| Crystal | System | Theory | Remark | Momentum-transfer cross section (at 100 eV) [Å²] | Momentum-transfer cross section (at 300 eV) [Å²] |
|---|---|---|---|---|---|
| an isolated pair of neutral Re and Pb atoms | lowest electronic state found, classical scattering by the repulsive part of the potential, by centre-of-mass energy | scalar-relativistic CCSD(T) | not checked against measurements; less sure, as one determinant describes the pair poorly | 6.09 | 3.97 |